We ran HSE06 + one-dimensional multiphonon theory on the $\mathrm{Ge_{Ga}}$–$\mathrm{H_{i}}$ pair in alpha-gallium mononitride (μ$_{tot}$(q = +1) = 1 μB, μ$_{tot}$(q = 0) = 0 μB, q = 0 in a metastable atomic configuration) (remark: one charge is never the lowest (negative U); the pair isn't bound at some charges; near or past the s-wave limit, so it only shows fast capture; such values missed their lab check badly, and real capture can be far faster) and found that its direct multiphonon capture cross-section at 300 K (electron capture at charge +1) is 9.2e-13 cm², its direct multiphonon capture cross-section at 150 K (electron capture at charge +1) is 2.1e-12 cm², its direct multiphonon capture cross-section at 450 K (electron capture at charge +1) is 5.4e-13 cm², its direct multiphonon capture coefficient at 300 K (electron capture at charge +1) is 2.4e-05 cm³/s and its activation energy of the capture cross-section near 300 K (electron capture at charge +1) is -0.03 eV.

We ran HSE06 + one-dimensional multiphonon theory on a $\mathrm{Ni_{i}}$ center in 4H-carborundum (μ$_{tot}$(q = +2) = 2 μB, μ$_{tot}$(q = +1) = 1 μB, q = +1 in a metastable atomic configuration) (remark: such values missed their lab check badly, and real capture can be far faster) and found that its direct multiphonon capture cross-section at 300 K (hole capture at charge +1) is 5.3e-17 cm², its direct multiphonon capture cross-section at 150 K (hole capture at charge +1) is 1.1e-17 cm², its direct multiphonon capture cross-section at 450 K (hole capture at charge +1) is 1e-16 cm², its direct multiphonon capture coefficient at 300 K (hole capture at charge +1) is 4.9e-10 cm³/s and its activation energy of the capture cross-section near 300 K (hole capture at charge +1) is 0.05 eV.